Task: estimate the HSE06 (partly with r²SCAN force constants) + T-matrix and Boltzmann transport result for Cu on Si's site in 4H-SiC (P63mc) (4H polytype, hexagonal (h) Si site, neutral, 3 unpaired electrons, averaged over directions) (remark: the same calculation in r2SCAN missed its lab check; leaves out scattering by the defect's spin or reorientation; from a small supercell, whose images affect the defect strongly).
Answer: κL at 300 K with 1 × 10¹⁷ defects/cm³ 469 W/mK, κph (T = 300 K, n_def = 1 × 10¹⁸ cm⁻³) 447 W/mK, lattice thermal conductivity (LTC) with 1 × 10^19 defects/cm^3 at T = 300 K 361 W/mK and κL at 300 K with 1 × 10²⁰ defects/cm³ 203 W/mK